Calculated properties

## bixbyite In2O3 in Ia-3, N on O's site next to a vacancy of In, charge 0, spin 1, on the In site with 6 O at a mean 2.19 Å, about C1 symmetry, nucleus: In with 6 O at 2.12 to 2.22 Å, 4.91 Å from the atom with the most spin
HSE06 results
remark: the isotropic part lacks core polarization
smallest-magnitude principal value of the ¹¹⁵In hyperfine tensor: 4.26 MHz
principal ¹¹⁵In hyperfine coupling constant of intermediate magnitude: 4.36 MHz
largest-magnitude principal value of the ¹¹⁵In hyperfine tensor: 5.92 MHz